Calculated properties

PBE0-D3(BJ) on r2SCAN+rVV10 geometries predicts that one Cl2 molecule in SiO2 (amorphous, densified) (at the bottleneck of one simulation cell, within a ring of 10 Si and 10 O, centered 2.14 Å from the nearest atom of the unperturbed glass, shortest contact Cl···O 2.39 Å) (remark: not checked against measurements; the glass is a bond-switching model; for the intact gas, which may also react with the glass) has an ETS − E_gas for permeation (TS: highest point of the easiest path through the glass, gas: free-gas reference state) of 2.82 eV and a diffusion energy barrier ΔE_diff (top of the easiest pathway through the glass, with the lowest-energy site as zero) of 2.98 eV.